Calculations on Al in place of Hf at the 180° domain wall on (110) in polar orthorhombic (Pca21) Hf0.5Zr0.5O2 (with the tetragonal pattern reversed and the polar layers in register, cations ordered in planes that alternate along c, charge -1, defect at (0.5, 0.5, 0) of the non-polar parent's cell, one defect per 74 Å² of wall) with PBEsol on r2SCAN+rVV10 geometries (remark: not checked against measurements; uncorrected for its images' field, which can attract the wall) yield an E_b to the domain wall (positive if attractive) of 0.145 eV and an energy difference between the two domains (absolute value) of 0.001 eV.